1. Ga<sub>2</sub>Al<sub>4</sub>Sb<sub>3</sub>As<sub>3</sub> (P3m1): r2SCAN shear sound speed (polycrystalline) 2.905 km/s, θ<sub>D</sub>^el 324.5 K
2. ordered AgCNTe<sub>0.75</sub>S<sub>0.25</sub> (Pm), +4.5% biaxial strain in the (001) plane, other dimensions held: evGW0@r2SCAN calculated energy band gap 3.09 eV
3. rocksalt scandium phosphide: HSE06 calculated energy band gap 0.00 eV; vs experiment: band gap = 1.1 eV
4. SrPt<sub>2</sub>Zn<sub>3</sub> intermetallic (Cmcm): r2SCAN density 9.834 g/cm^3, mean nearest-neighbor separation 2.650 angstrom, a 9.902 angstrom, unit-cell parameter b 8.218 angstrom, unit-cell parameter c 5.594 angstrom, shortest Pt nearest-neighbor distance 2.539 angstrom
5. CdZn4SSe4 (I-4m2): GAM CBM effective mass 0.10 mₑ
6. UAuCu4 (F-43m), +2.4% uniaxial strain along [001]: LDA (remark: not the ground state) magnetic moment 0.21 μB per atom
7. C<sub>6</sub>H<sub>4</sub>Br<sub>2</sub>O<sub>2</sub>S (Pc), -2% biaxial strain in the (001) plane: r2SCAN+D3(BJ) CBM effective mass 1.01 mₑ
8. nickel gallium selenide Ni<sub>3</sub>Ga<sub>2</sub>Se<sub>2</sub> (R-3m): PBEsol reflectance at 589 nm 48.03 %, index of refraction n for 589 nm light 3.204, absorption index k at 589 nm 2.643, index of refraction n for 193 nm light 1.371, absorption index k at 193 nm 2.414